{"formula": "gas-phase proton-transfer reaction Ga(CH3)3 + CH3SH → Ga(CH3S)(CH3)2 + CH4", "xc": "ωB97X-D3(BJ)", "Ga-S distance (new bond in the first product) [Å]": 2.20, "Ga-S Mayer bond order (new bond in the first product)": 1.16, "Hirshfeld charge on the Ga in the first product [e]": 0.46, "H-C distance (new bond in the second product) [Å]": 1.10, "H-C Mayer bond order (new bond in the second product)": 1.00}